First-principles data

We ran PET-OMat-S (machine-learned potential) on Sr3CaMgIn3 in R3m and found that its B_0 is 27 GPa.

We ran r²SCAN+rVV10 on a nanosheet of Zr3NbS8 in R-3m (2-layer stack) and found that its work function Φ is 5.5 eV.

When V_Hf^0 (next to 9 Ag and 1 Pd) in Hf2PdAg3 in P4mm (24-atom simulation cell, with respect to the elemental phases) is calculated with DFT-PBEsol, the E_form is 1.7 eV.

When Hf_Y in YZr4Ru5 in P4/mmm (substituted fraction x = 1/4) is calculated with DFT-PBEsol, the N(E) within ~0.4 eV of E_F is 0.325 states/eV per atom.

When V_La^0 in LaAl3Si in I4mm (calculated in a cell of 25 atoms) is calculated with DFT-r2SCAN, the average nearest-neighbor outward relaxation at the defect site is -0.016 Å and the largest displacement of a host atom is 0.099 Å.

We ran DFT-PBEsol on Zn_i^0 in CaPt2ZnSi in P4/nmm (30-atom simulation cell, with respect to the elemental phases) and found that its E_form is 1.7 eV.

When Sc_Co in PdCoO2 delafossite (substituted fraction x = 1/7) is calculated with DFT-PBEsol, the energy of substitution is -5.0 eV.

When the (101) surface of Y3PdCu2 in P4/mmm (9.8 Å film) is calculated with HISS (remark: doubtful: it includes the strain energy of another functional's geometry), the surface energy γ is 1.3 J/m^2.

When NbRuAu in Cmcm is calculated with DFT-r2SCAN, the ΔE_f is -0.2 eV/atom.

When Sc2Cr2CSi2 in C2/m is calculated with DFT-PBEsol, the lattice parameter a is 10.25 Å, the b lattice parameter is 3.453 Å, the unit cell dimension c is 6.642 Å, the density ρ is 4.476 g/cm^3, the average nearest-neighbor distance is 2.139 Å and the lattice parameter β (conventional cell) is 124.2 °.

We ran PET-OMat-S (machine-learned potential) on Ga2Al2N3P in R3m and found that its lowest Γ-point phonon frequency excluding acoustic modes (imaginary reported as negative) is 84.50 cm^-1.

We ran DFT-HSE06 on PtPd9Sn2 in P4/mmm and found that its N(E) within ~0.4 eV of E_F is 0.495 states/eV per atom.

When Cr substituting for Mg (6-fold site) in Mg3Nb6O11 in P-3m1 (1 in 6) is calculated with DFT-r2SCAN (remark: doubtful: the moment doesn't fit the electron count, so bands are partly filled on this k-mesh), the net spin magnetization integrated over the cell is 2.437 Bohr magnetons and the largest atomic spin magnetic moment is 2.523 Bohr magnetons.

When LaMoCuAl5 in C2 is calculated with DFT-PBEsol, the computed energy band gap is 0.0 eV.

When TaSnPt2Se8 in Pm is calculated with r²SCAN+D3(BJ), the N(E) within ~0.4 eV of E_F is 0.235 states/eV per atom.

We ran DFT-HSE06 on La4AlIn3Se8 in Cm and found that its volume per atom is 26 Å³ per atom.

We ran SevenNet-l3i5 (machine-learned potential) on alpha-PbO2-type GeO2 in Pbcn and found that its VRH shear modulus G is 122.0 GPa, its modulus of elasticity (Hill average) is 308.4 GPa, its Poisson's ratio (Hill) is 0.263, its polycrystalline longitudinal elastic wave velocity v_l is 7.897 km s⁻¹, its transverse elastic wave velocity in the polycrystal is 4.476 km s⁻¹ and its θ_D^el is 699.5 K. Experiment gives GeO2 (amorphous) a Young's modulus of 43 GPa, a Poisson's ratio of 0.192 and a longitudinal speed of sound of 3.61 km/s (290 K). Experiment gives GeO2 (rutile, P42/mnm) a transverse speed of sound of 4.9 km/s (298 K) and a Debye temperature of 773.3 K (293 K, from elastic constants, Hill average of single-crystal elastic constants, ultrasonic pulse). Experiment gives GeO2 (tetragonal, P42/mnm) a shear modulus of 150 GPa (isotropic average).

We ran DFT-PBEsol on RhCoAl2 in P4/mmm and found that its volume per atom is 12 Å³ per atom.

When Fe_Al^0 in FeAlF6 in R-3 (calculated in a cell of 32 atoms) is calculated with r²SCAN+rVV10, the net spin magnetization integrated over the cell is 25 Bohr magnetons and the largest atomic spin magnetic moment is 4.217 Bohr magnetons.

We ran rVV10 on a sheet of LaH2Cl in R-3m (3 layers) and found that its cleavage energy E_cl is 0.3 J/m^2.

When Sc4TiIr5 in P4/mmm is calculated with PET-OMAD-S (machine-learned potential), the lowest Γ-point phonon frequency excluding acoustic modes (imaginary reported as negative) is 51.39 cm^-1.

When Cs2CaI2Cl2 in I4/mmm is calculated with DFT-PBEsol, the ΔE_f is -2.0 eV/atom.

We ran rVV10 on Hf2ZrS4Se2 in C2 and found that its B_0 is 37 GPa.

When a (10-10)-oriented surface of Zr6SiSb2 in P-62m (film 19.5 angstroms in thickness) is calculated with r²SCAN+SOC, the work function Φ is 3.8 eV.

When a (001)-oriented surface of ScNbP in Pnma (film 12.3 angstroms in thickness) is calculated with DFT-PBEsol, the N(E) within ~0.2 eV of E_F is 0.645 states/eV per atom.

We ran r²SCAN+rVV10 on a (010)-oriented surface of Cu2CdGeS3Se in Cm (film 11.7 angstroms in thickness) and found that its computed minimum direct band gap is 1.141 eV.

We ran DFT-r2SCAN on V_Te^0 (next to 2 Ti and 1 Zr) in a sheet of Ti2ZrMoTe8 (calculated in a cell of 24 atoms) (remark: not the ground state; doubtful) and found that its work function Φ is 5.0 eV.

We ran HISS on a (001)-oriented surface of Sr2Pb in Pnma (film 10.1 angstroms in thickness) (remark: doubtful: it includes the strain energy of another functional's geometry) and found that its surface energy γ is 0.5 J/m^2.

When FeW3B4 in Pc is calculated with MACE-MPA-0 (machine-learned potential), the VRH shear modulus G is 157.9 GPa, the modulus of elasticity (Hill average) is 408.1 GPa, the frequency of the highest optical mode at Γ in the computed cell is 645.2 cm^-1, the mixing enthalpy with respect to I41/amd WB and I41/amd FeB is 75.82 meV atom⁻¹, the Poisson's ratio (Hill) is 0.292 and the polycrystalline longitudinal elastic wave velocity v_l is 6.322 km s⁻¹.

We ran DFT-PBEsol on the (11-20) surface of Cs3Rb3Bi2 in P3m1 (6.4 Å film) and found that its CBM depth below vacuum is 1.8 eV.

We ran r²SCAN+D3(BJ)-ATM on Na_Ca in perovskite CaSnO3 (substituted fraction x = 1/8) and found that its energy of substitution is 5.5 eV.

When a (010)-oriented surface of Cs2Tl3Cl5 in C2/m (film 6.8 angstroms in thickness) is calculated with HSEsol, the computed energy band gap is 3.8 eV.